With r2SCAN+rVV10, we obtain for a free-standing (001) film of 6 cation layers cut from polar orthorhombic (Pca21) Hf0.5Zr0.5O2 (polar axis c, Hf and Zr in alternate planes, with 1 × (O replaced by NH) on each face per 26 Å² cell, faces named by its polarization as cut) (remark: not checked against measurements; the film left that phase as it relaxed, and what it became depends on the search) an excess stress per face along the cell's 5.04 Å edge (positive if tensile) of 0.20 N/m, an excess stress per face perpendicular to the cell's 5.04 Å edge (positive if tensile) of 4.45 N/m and a magnitude of the shear excess stress per face along the cell's 5.04 Å edge of 4.82 N/m.